Calculated properties

Calculations on substitutional nitrogen (N_O) with additional hydrogen near the a-Al2O3/a-InGa3Zn2O8 heterointerface (0.2 Å into the amorphous InGa3Zn2O8 from interface 1) with HSE06 (remark: one site in one model; the passivant doesn't stay bonded at the defect; its depth differs with its charge) yield a total spin moment in charge state +6 of 0.00 μ_B.
With r²SCAN with HSE06 band edges, we obtain for Ir_Pb in tetragonal PbTiO3 a maximum stable charge state of 3 e and a lowest thermodynamically stable charge state of -1 e.
With HSE06, we obtain for Al_Zr–V_O in monoclinic ZrO2 (charge 0, spin 1/2, on the O site with 3 Zr at a mean 2.09 Å, about C1 symmetry, nucleus: Zr with 7 O at 2.07 to 2.29 Å, 3.4 Å from the atom with the most spin) (remark: hardly checked against measurements for such a metal; much of the isotropic part may be the PAW potential's error; the isotropic part is numerically unsure by about 3 MHz; the orbital term is left out, and may be large; the isotropic part lacks core polarization) a ⁹¹Zr Fermi contact term A_iso of -10.3 MHz.
Calculations on a surface Hf atom (bonded to 6 O, and to F of the adsorbate; 1.2 Å below the adsorbate-free surface's top heavy atom) beside intact adsorbed BF3 on monoclinic HfO2(001) hydroxylated to 7.6 bridged OH groups/nm² (coverage 0.95 per nm²) with r²SCAN ΔSCF on r²SCAN+rVV10 geometries (remark: its lab check passed, but had no case like this; less sure for a transition metal in a compound) yield a hafnium 4f7/2 core-electron binding energy shift (ΔCEBE) from the same level in the substrate of 0.46 eV, an initial-state contribution to the substrate-referenced hafnium 4f7/2 binding-energy shift of 0.21 eV and a ΔBE_final(Hf 4f7/2) vs. substrate peak of 0.25 eV.
With PBEsol, we obtain for wurtzite ZnO:Ce with 4.17% cation-site substitution and 4.17% of cation sites vacant for charge compensation (stress-free, one quasi-random Zn44Ce2O48 cell) (remark: not checked against measurements) a basal-plane static dielectric constant at fixed strain of 11.35 and a static dielectric constant parallel to c at constant strain, ε∥^S of 12.15.
With HISS, we obtain for In on Ga's site next to interstitial N in wurtzite GaN [P63mc] (net spin 1 μB at charge +2 and 2 μB at charge +1) (remark: the pair isn't bound at some charges; such values missed their lab check) an emission FWHM at 0 K for electron capture in charge state +2 of 0.55 eV.
With transition-state theory on r²SCAN+rVV10, we obtain for the etch step (*O)SiF3 + F(g) → *O• + SiF4(g) (F• breaking the last Si-O back bond, from the Si side; once the site has reacted with 1 HF) on α-quartz SiO2 (0001), 9.7 F/nm² (1.44 nm² cell) (remark: this method missed its lab check on barriers; semilocal DFT tends to lower or remove radicals' barriers) a common logarithm of the reaction frequency per free site in s⁻¹ at 25 °C, gas supplied at 1 Torr of 2.8, a common logarithm of the reaction frequency per free site in s⁻¹ at 250 °C, gas supplied at 1 Torr of 3.3, a common logarithm of the reaction frequency per free site in s⁻¹ at 600 °C, gas supplied at 1 Torr of 3.6 and a log10 k (k in s⁻¹) at 25 °C, starting from the adsorbed state of 8.8.
Calculations on Sb_Ni in orthorhombic NiSi [Pnma, No. 62] (rich limits set by the pure elements or spontaneous vacancies, ignoring other compounds) with r2SCAN (remark: not checked against measurements) yield a solution energy of Sb under Ni-rich conditions, relative to bulk Sb of 5.19 eV and a solution energy of Sb under Si-rich conditions, relative to bulk Sb of 4.25 eV.
With r2SCAN, we obtain for an In atom (bonded to 5 O; to 6 O without the defect; 3.60 Å from the defect) at interstitial H (charge -1; as a hydroxyl; nearest metals In at 2.4 Å, Zn at 2.5 Å, In at 2.7 Å, In at 2.9 Å and In at 2.9 Å) in amorphous In-Zn oxide (In:Zn = 5:1) (remark: not checked against measurements; a learned potential made the glass; it may ionize in a larger cell; metals trap two of the electrons, and in HSE06 such forms are almost never as stable as charge +1; without the cell's charged background, about 0.2 eV higher per unit of positive charge; with the core hole its sign may differ) an In 1s binding energy shift in the initial-state approximation, relative to the In mean in the pristine film of 0.25 eV and an initial-state In 1s core-level binding energy shift relative to the same atom in the defect-free structure of -0.18 eV.
Calculations on an ordered monolayer of the silanetriol C12H25F3O3Si (O-H* + R-Si(OH)3 → O-Si(OH)2R* + H2O, R = 12,12,12-trifluorododecyl) on 4H-SiC(0001), with one OH on each top Si atom (4.07 molecules per nm², 1 per cell) with optB88-vdW on rev-vdW-DF2 geometries (remark: this kind of calculation missed its lab check; on the hexagonally stacked one of this polytype's two terraces; such changes were mostly too negative; the silanes aren't cross-linked; the uncoated slab has two close forms, which differ in work function) yield a surface-dipole contribution to the work function change on coating (vacuum-level step, no band bending) of 2.43 eV.
With PBEsol ΔSCF on r²SCAN+rVV10 geometries, we obtain for an N atom (bonded to 2 C and Si) of intact adsorbed SiH(NMe2)3 on unpassivated germanium (100) in the p(2×2) tilted-dimer structure (coverage 0.78 per nm²) (remark: its lab check passed, but had no case like this) a binding energy Eb of the nitrogen 1s level with respect to the vacuum level of the surface without adsorbates (calibrated to one measured line) of 404.87 eV.
With PBEsol, we obtain for La,Ta co-doped antipolar orthorhombic Pbca Hf0.5Zr0.5O2 with 6.25% La and 6.25% Ta on the cation sites (clamped to the polar phase's (001) plane at +2% biaxial strain, in its own lowest orientation, one quasi-random Hf14Zr14La2Ta2O64 cell) (remark: not checked against measurements) a calculated band gap Eg (counting any defect levels) of 3.43 eV.
With rev-vdW-DF2, we obtain for Ru(Me-amd)2(CO)2 adsorbed on Ru(10-15) precovered with 1.8 Me-amd per nm² (1.69 nm² cell, Me-amd: N,N'-dimethylacetamidinate) (remark: this method missed its lab check on clean surfaces) an adsorption energy E_ads (negative = bound) of -4.02 eV.
Calculations on the reaction O-H* + Ga(NMe2)3 → O-Ga(NMe2)2* + HNMe2 (first ligand exchange) on hydroxylated β-Ga2O3(010) with 5.8 terminal and 5.8 bridging OH/nm² (1.37 nm² cell) with RPBE//r²SCAN+rVV10 (remark: not checked against measurements; a surface atom is also pulled from its site; other bonds change too) yield a reaction energy after desorption of the gaseous product, relative to the separated reactants of -0.11 eV and a product desorption energy of -0.93 eV.
Calculations on the third transition state in the aqueous cleavage of the Si-N bond of Si(NHSiH3)2(OH)-NHSiH3 (a cluster model of silicon nitride) by HO2⁻ (keeping its O-O bond) (3 further explicit waters, etchant at 1 mol/L, associative path; at this point: Si-N breaks) with ωB97M-V/SMD//B3LYP-D4 yield a Wiberg bond order between the central Si and the leaving N of 0.15, an IAO-derived charge of the silicon center of 1.78 e and an IAO atomic charge on the departing N atom of -0.99 e.
With PBEsol with a finer k-mesh on r²SCAN+rVV10 geometries, we obtain for a shorted capacitor of polar (Pca21) HfO2 (001) between W-ended WN(0001) electrodes (8 cation planes thick, NiAs-type WN strained to fit the film, abrupt single-domain model, polarization counted from cubic fluorite) (remark: the same calculation in r2SCAN+rVV10 missed its lab check; the electrode is strained by up to 6.7%; includes any change in the interface's bonding) a Φn(P away from electrode) − Φn(P toward electrode) of -0.50 eV.
With DD-PBE0 on HSE06 geometries, we obtain for Al_Ge–Al_Ge in α-quartz GeO2 [P3121, No. 152] (charge -1, spin 1/2, about C1 symmetry, nucleus: Ge with 4 O at 1.71 to 1.76 Å, 3.97 Å from the atom with the most spin) a nuclear quadrupole coupling constant CQ of ⁷³Ge of 26.5 MHz and a Voronoi spin population of the atom of 0.000 electrons.
With LC-ωPBE-D3(BJ)/SMD//B3LYP-D4, we obtain for the Si–H bond of SiH2(GeH3)–H, a SiGe cluster model, cleaved by water with NH3 assisting, in water (3 further explicit waters, etchant at 1 mol/L, associative path) (remark: this method missed its lab check) a reactant-complex free energy at 25 °C, referenced to the free reactants of 28.9 kJ mol⁻¹, an activation free energy ΔG‡ from the isolated reactants to TS1 at 25 °C (H transfer with formation of the Si-O bond) of 75.5 kJ mol⁻¹, a G(adduct intermediate) − G(separated reactants) at 25 °C of 67.2 kJ mol⁻¹, a ΔG‡ of TS2 (Si–H scission with H transfer, 25 °C) measured from the separated reactants of 94.8 kJ mol⁻¹ and a G(product complex) − G(separated reactants) at 25 °C of -31.4 kJ mol⁻¹.
With RPBE-D3//r²SCAN+rVV10, we obtain for ZnEt2 adsorbed on GaAs(100)-(2×2), ending in As-S pairs (coverage 0.78 per nm², reacted: split into ZnC2H5 (on As and S) and C2H5 (on As), 1 Zn-C bond opened) (remark: not checked against measurements; other products may be lower) a reactive adsorption energy relative to the gas-phase molecule (negative = exothermic) of -1.99 eV.
Calculations on In on Si's site next to interstitial O in diamond cubic Si [Fd-3m] (net spin 0 μB at charge +1 and 1 μB at charge 0) with DD-r²SCAN (remark: such values missed their lab check) yield a reorganization energy in charge state +1, from the optimized geometry of charge state 0 of 0.18 eV, a Huang–Rhys factor for lattice relaxation after the charge-state change 0 → +1, evaluated in charge state +1 of 12, a ħΩ (charge +1, +1/0 configuration coordinate) of 15 meV, a reorganization energy in charge state 0, from the optimized geometry of charge state +1 of 0.29 eV, a Huang–Rhys factor for lattice relaxation after the charge-state change +1 → 0, evaluated in charge state 0 of 16 and a ħΩ (charge 0, +1/0 configuration coordinate) of 18 meV.
Calculations on the pre-reaction adduct of MoOCl4 and CH3C(O)OH on the gas-phase protolysis path yielding MoO(CH3C(O)O)Cl3 + HCl (singlet) with PBE0-D3(BJ)//ωB97X-D3(BJ) (remark: not checked against measurements) yield a ΔH_298 with respect to the isolated reactants of -67.0 kJ mol⁻¹.
Calculations on gaseous SiCpH2⁻ (anion of: (cyclopentadienyl)dihydridosilicon) with ωB97M-V//ωB97X-D3(BJ) yield a GS spin multiplicity of 1.
Calculations on a freestanding (100)-oriented film of rocksalt AlN (Fm-3m, 8 cation layers thick) (2×2 cell, with 2 HF taken up on each face per 32 Å² cell) with LDA on r²SCAN+rVV10 geometries (remark: not checked against measurements; it may have no barrier to the lower form; only metastable) yield a surface energy per unit area (mean of both faces, relative to the crystal and free HF at 0 K) of 0.01 J/m^2, an E_rel (refs. bulk P63mc WZ and free HF, 0 K) of 189.8 meV per cation and a mean HF uptake energy per molecule, relative to the adsorbate-free film (negative if downhill) of -1.717 eV.
With RPBE//rev-vdW-DF2, we obtain for the decomposition of chemisorbed or physisorbed AlClF2 to surface-bound AlF2 and Cl on Al/Ru-terminated RuAl(110) (remark: this method puts whole depositions too far uphill) a reaction energy for separately adsorbed reactants and products of 0.08 eV.